First-principles data

Be8Cd8Sn16AsP31 [P1], (110) surface by r²SCAN => surface energy 0.83 J/m2
(0 0 1) Ta₃O₈ surface [Pmma] by r²SCAN => work function 7.18 eV
Ca7BeZr12O32 [Cm] by HSE06 => computed band gap with spin-orbit coupling 5.20 eV
Mg(SH)I [P63mc], scheme: MBD-FI, parts: layers by HSE06+TS (on r²SCAN+rVV10's structures) => exfoliation energy in HSE06+TS 23.5 meV/Å²
K₂ZnGeSe₄ [I4̄2m] by r²SCAN => energy of formation -0.97 eV/atom
Fe2Co3 [I4/mmm] by r²SCAN => shear modulus 121 GPa, Young's modulus 303 GPa
(1 0 0) TaPd₁₂In₃ surface [I4/mmm] by r²SCAN => work function 4.24 eV
Sm2Ti2O7 [Fd-3m] by HSE06 (remark: 4f levels left out) => computed least direct gap 4.51 eV, computed band gap with spin-orbit coupling 4.50 eV; vs measured: band gap 3.5 eV
aluminum monotelluride [P6₃/mmc] by r²SCAN+rVV10 => energy of formation -0.44 eV/atom
Mn₂FeCr₃O₈ [R3̄m], element: Cr by PBEsol+U+V (U and V by linear response) => band gap by PBEsol+U+V 3.20 eV
InGaS₃ [P6₁] by r²SCAN+rVV10, without spin-orbit coupling, over all directions => mean electron mass 0.25 m_e
Cu₂ZnSiSeS₃ [P1] by HSE06 => computed band gap 2.73 eV
Ag₂Zn₃F₈ [C2/m] by r²SCAN => volume 13.9 Å³/atom
(0 0 1) NbPd₆Ag surface [P4/mmm] by r²SCAN => surface energy 1.42 J/m2
Ni3Cu4Zn [P4/mmm] by r²SCAN => bulk modulus 181 GPa
potassium metaphosphate [Pnma] by HSE06 => computed band gap 6.80 eV